crystal	symmetry	method	remark	result
monoclinic Sr2CoRuO6	C2/m, #12	DFT (r2SCAN)	-	computed minimum direct energy gap 0.52 eV
hexagonal PuH3	P63/mmc, #194	DFT (r2SCAN)	-	computed minimum direct energy gap 0.19 eV
orthorhombic KCuTiSe3	Cmcm, #63	DFT (r2SCAN)	-	calculated density 4.70 g/cc; energy relative to competing phases -23 meV atom⁻¹; cohesive energy per atom 3.97 eV atom⁻¹
monoclinic Li2RuO4	Pc, #7	hybrid DFT (HSE06)	-	computed minimum direct energy gap 2.60 eV
CoNi5Ir	Cm	DFT (r2SCAN)	-	calculated density 11.52 g/cc; energy relative to competing phases 14 meV atom⁻¹; cohesive energy per atom 5.02 eV atom⁻¹; electronic density of states at the Fermi level N(E_F) 0.96 per eV per atom
triclinic Tl2V2Br5F	P-1, #2	r2SCAN+U+rVV10	-	computed bandgap 2.28 eV
tetragonal FeB2O4	I-4, #82	r2SCAN+U	-	net magnetization 0.00 Bohr magnetons per atom
rhombohedral NaSbF6	R-3, #148	DFT (r2SCAN)	-	optical dielectric constant calculated with r2SCAN 1.86
hexagonal CuU2AsN2	P63/mmc, #194	DFT (r2SCAN)	the crystal is unstable	exothermicity of the reaction with ice 1.80 eV per molecule
orthorhombic PbBiO2F	Pnma, #62	r2SCAN+rVV10	-	computed minimum direct energy gap 2.85 eV
cubic Cs2AgCeBr6	Fm-3m, #225	DFT (r2SCAN)	-	net magnetization 0.10 Bohr magnetons per atom
hexagonal NaNbS2	P63/mmc, #194	hybrid DFT (HSE06)	-	computed minimum direct energy gap 1.83 eV